Calculated properties

Q: What does harmonic transition-state theory on rev-vdW-DF2 give for the reaction Mo(Cp)* + H* → Mo* + CpH* on Si-terminated hexagonal MoSi2(10-11) (remark: this method missed its lab check on barriers; only an estimate, as no saddle converged)?
A: The log10 of the forward rate constant in s⁻¹ at 200 °C, per site at unit coverages is -20.4, the log10 of the forward rate constant in s⁻¹ at 300 °C, per site at unit coverages is -14.5, the log10 of the forward rate constant in s⁻¹ at 400 °C, per site at unit coverages is -10.3 and the log10(k_rev/s⁻¹) at 300 °C, per site at unit coverages is 3.5.

Task: estimate the harmonic transition-state theory on optB88-vdW//rev-vdW-DF2 result for the surface reaction CH2C(N)CHO_ads → CH2C(N)CO_ads + H_ads on single-crystal Cu(111) (remark: the same calculation in rev-vdW-DF2 missed its lab check on barriers).
Answer: decadic logarithm of the forward rate coefficient in s⁻¹ at 200 °C 0.3, decadic logarithm of the forward rate coefficient in s⁻¹ at 300 °C 2.5, decadic logarithm of the forward rate coefficient in s⁻¹ at 400 °C 4.1 and log10(k_rev/s⁻¹) at 300 °C, per site at unit coverages 9.2

Q: What does DFT-PBEsol give for Li-In co-doped wurtzite ZnO with 25% Li and 25% In on the cation sites (stress-free, one quasi-random Zn24Li12In12O48 cell) (remark: the same calculation in r2SCAN+rVV10 missed its lab check; the gap is narrow, which makes responses unsure)?
A: The optical dielectric constant normal to the c-axis is 5.07 and the ε_∞ parallel to c is 5.26.

Q: What does r²SCAN ΔSCF on r²SCAN+rVV10 geometries give for a surface O atom (bonded to Zn, and to Mo of the adsorbate; accepting an H bond from O; 0.6 Å above the adsorbate-free surface's top heavy atom) beside intact adsorbed MoO2Cl2 on hydroxylated (0001) surface of wurtzite ZnO with 5.6 bridging OH groups per nm² (coverage 0.92 per nm²) (remark: its lab check passed, but had no case like this; the slab has an unscreened polarization field; partly dissociated, with a bond stretched by over 18%; the slab's own field lowers the top's lines by roughly 0.2 eV against the substrate's; a bond of the surface opens)?
A: The O 1s core-electron binding energy (CEBE) from the adsorbate-free substrate's vacuum level on a scale anchored to one measured line is 533.95 eV, the O 1s core-level shift with respect to the substrate line is 0.67 eV and the initial-state O 1s chemical shift referenced to the substrate signal is 0.69 eV.

Task: estimate the r²SCAN ΔSCF on r²SCAN+rVV10 geometries result for a C atom (bonded to 3 H and N; one of 4 alike) of intact adsorbed Zr(NEtMe)4 on hydroxylated α-Al2O3(0001) surface with 15.3 bridging OH groups per nm² (coverage 0.73 per nm²) (remark: its lab check passed, but had no case like this).
Answer: C 1s core-electron binding energy (CEBE) from the adsorbate-free substrate's vacuum level on a scale anchored to one measured line 289.71 eV

Task: estimate the RPBE//rev-vdW-DF2 result for cyclo[C(CH2CH3)(SiI)CHCHCHCH] adsorbate on the Ni-terminated δ-Ni2Si(100) facet (axes b < a < c) (remark: the same calculation in rev-vdW-DF2 missed its lab check).
Answer: E_f (vs. CH4(g), SiH4(g), HI(g), H2(g)) 6.68 eV

Q: What does DFT (r2SCAN) give for an O atom (bonded to 2 In, 1 Ga and 1 Zn; 2.99 Å from the defect) at an O vacancy holding one H (charge -1; as H on metal; the missing O was bonded to 2 In and 2 Zn; nearest metals Zn at 2.0 Å, In at 2.3 Å, In at 2.4 Å, Ga at 2.5 Å and Zn at 2.6 Å) in non-crystalline In–Ga–Zn oxide with [In]:[Ga]:[Zn] = 3:1:1 (remark: not checked against measurements; a learned potential made the glass; it may ionize in a larger cell; metals trap two of the electrons, and in HSE06 such forms are almost never as stable as charge +1; without the cell's charged background, about 0.2 eV higher per unit of positive charge; with the core hole its sign may differ)?
A: The O 1s binding energy shift without final-state effects, relative to the O average in the defect-free film is 0.85 eV and the initial-state O 1s core-level shift (CLS) from the same atom's binding energy in the pristine structure is 0.18 eV.

Q: What does HSE06 on r²SCAN geometries give for a Zn atom (bonded to 4 O at 1.90 to 2.18 Å) in amorphous In-Zn-O with In:Zn = 1:3 (defect-free, quenched sample 3) (remark: such values missed their lab check; a learned potential made the glass)?
A: The zinc-67 quadrupolar coupling C_Q is 28.3 MHz.

Q: What does transition-state theory on r²SCAN+rVV10 give for tetrakis(dimethylamido)hafnium adsorbed on a full inhibitor layer of iodoethane (bound by EtI → C2H4* + I* + ½ H2; 2.7 per nm²), less one molecule per cell, on bare W(110) (1.48 nm² cell) (remark: not checked against measurements; the reference layer relaxed to a lower form; with estimated vibrations)?
A: The activation energy for molecular desorption from the Arrhenius equation at 250 °C is 0.94 eV, the log10 of the prefactor of molecular desorption in s⁻¹ at 250 °C is 19.1, the lg(k_des/s⁻¹), molecular desorption, T = 150 °C is 7.8, the lg(k_des/s⁻¹), molecular desorption, T = 250 °C is 10.0 and the lg(k_des/s⁻¹), molecular desorption, T = 350 °C is 11.4.

Q: What does RPBE//r²SCAN+rVV10 give for the reaction Zr* + 4 F* + 3 Sn(acac)2(g) → Zr vacancy + ZrF(acac)3(g) + 3 SnF(acac)(g) at a top Zr atom (originally bonded to 6 F) on beta-ZrF4 (100) (1.54 nm² cell) (remark: r2SCAN+rVV10 missed its lab check on which materials etch)?
A: The overall reaction energy per atom removed is 0.01 eV.

Q: What does DFT (r2SCAN) give for a freestanding 1.77 nm (001) film of NbAs (niobium arsenide) (No. 109) (12 atomic layers, unlike faces with the top one Nb-terminated, with 8.3 O atoms/nm² adsorbed in an ordered layer on the top face, 300 K, current along the more conductive in-plane <100> axis, by projection on atomic spheres)?
A: The proportion of the total ballistic conductance G_bal in atomic plane 6 from the top (a plane of arsenic) is 1.0 %, the proportion of the total ballistic conductance G_bal in atomic plane 7 from the top (a plane of niobium) is 7.7 %, the proportion of the total ballistic conductance G_bal in atomic plane 8 from the top (a plane of arsenic) is 1.2 %, the proportion of the total ballistic conductance G_bal in atomic plane 9 from the top (a plane of niobium) is 8.1 %, the proportion of the total ballistic conductance G_bal in atomic plane 10 from the top (a plane of arsenic) is 1.7 % and the proportion of the total ballistic conductance G_bal in atomic plane 11 from the top (a plane of niobium) is 11.2 %.

Task: estimate the ωB97M-V//r²SCAN+rVV10 result for AlMe2Cl adsorbed on α-cristobalite SiO2(101) with 4.9 OCH3 per nm² (coverage 0.61 per nm², intact) (remark: not checked against measurements; distant slab atoms move, so it may depend on the cell's size; at best metastable, as a reacted form is lower in r2SCAN+rVV10).
Answer: adsorption energy relative to half a free dimethylaluminium chloride molecule, [AlMe2Cl]2 -0.59 eV

Q: What does HSE06//r²SCAN+rVV10 give for the removal of one surface atom as SiCl3(g) on Si(111)-Cl surface with 3.5 nm⁻² of additional adsorbed Cl on top of one Cl per top Si atom (1.15 nm² cell) (remark: not checked against measurements; a rebuilt layer, which a real surface needn't reach; an upper bound; its electronic state is in doubt)?
A: The removal energy at the easiest site found, with any ligands taken from the surface is 1.78 eV.

Task: estimate the DFT (r2SCAN) result for a Ga atom (bonded to 5 O at 1.88 to 2.31 Å) in non-crystalline In–Ga–Zn oxide with [In]:[Ga]:[Zn] = 2:2:1 (defect-free, quenched sample 6) (remark: such values missed their lab check; a learned potential made the glass).
Answer: ⁷¹Ga quadrupole coupling constant (C_Q) -10.1 MHz and quadrupole asymmetry parameter η 0.67

Q: What does ωB97M-V//ωB97X-D3(BJ) give for the gas-phase ion-pair formation e⁻ + GeMe3 → GeMe2⁺ + CH3⁻ + e⁻ (remark: not checked against measurements)?
A: The thermochemical threshold at 0 K is 9.79 eV.

Task: estimate the HSE06-D3(BJ)//r²SCAN+rVV10 result for the ligand transfer Cl* + Zn(C2H5)2 → C2H5* + ZnCl(C2H5), which hands C2H5 to a top Cu atom (originally bonded to 4 Cl) on (001) surface of CuCl2 (1.67 nm² cell) (remark: r2SCAN+rVV10 missed its lab check on barriers; a barrierless path may exist; a higher saddle may lie on the way; a lower magnetic state may exist; a spin crossing wasn't calculated; its electronic state is in doubt; the product has a lower form).
Answer: overall barrier including desorption (largest rise from any state to a later one) 1.31 eV